First-principles data

## AgNNi$_3$ in Pm$\bar{3}$m, #221, ε$_{biax}$ = +3% in the (001) plane, all other strains zero
HSE06 hybrid DFT results
DOS near E$_F$ (about ±0.2 eV): 0.219 states/eV per atom
spin polarisation in the vicinity of the Fermi level: 5.14 %
highest spin magnetic moment among all atomic sites: 0.617 μ_B
strain energy: 17.77 meV/atom
average in-plane stress (σ$_{xx}$ + σ$_{yy}$)/2 (tensile > 0): 8.413 GPa